Calculated properties

Formula; Symmetry; System; Method; Remark; Result
A-type neodymium sesquioxide; -; permittivity: PBEsol; an optimally tuned hybrid (PBE-based, from PBEsol's permittivity); 4f levels left out; "calculated excess of the least direct gap over the band gap, by the optimally tuned hybrid 0.35 eV; tuned share of exact exchange at short range 23.6 %; spread of the Wannier function that it's tuned on 1.37 Å²"
orthorhombic BaBiO2Cl; Cmcm, no. 63; -; an optimally tuned hybrid (PBE-based, with a spin-orbit correction); -; calculated excess of the least direct gap over the band gap, by the optimally tuned hybrid 0.02 eV
monoclinic LuBiTa2O8; P2, no. 3; -; an optimally tuned hybrid (PBE-based, with a spin-orbit correction); -; calculated excess of the least direct gap over the band gap, by the optimally tuned hybrid 0.13 eV
TlYBr4; P2/c; -; an optimally tuned hybrid (PBE-based, with a spin-orbit correction); -; calculated excess of the least direct gap over the band gap, by the optimally tuned hybrid 0.08 eV